DFT results

According to TASK, the O interstitial near the amorphous Al$_2$O$_3$/monolayer MoS$_2$ interface (layer: amorphous Al$_2$O$_3$, distance from interface 1: 5.5 Å, bonded atoms: 2 Al + 1 O (charge +1), 3 Al (charge -2)) (remark: one site in one model; shallow levels aren't counted; its depth differs with its charge) has a stable charge q (E$_F$ at the ML MoS$_2$ VBM) of 0.00 e and a ground-state defect charge q with ε$_F$ at the monolayer MoS$_2$ conduction-band minimum of -2 e. According to r2SCAN+rVV10, interstitial H near the interface of amorphous SiO2 on monolayer MoS2 (0.4 Å into the monolayer MoS2 from interface 2, bonded to 1 O at charge +1, bonded to 1 S at charge -1) (remark: one site in one model; shallow levels aren't counted) has a stable charge q (E$_F$ at the ML MoS$_2$ VBM) of 1 e and a ground-state defect charge q with ε$_F$ at the monolayer MoS$_2$ conduction-band minimum of -1 e.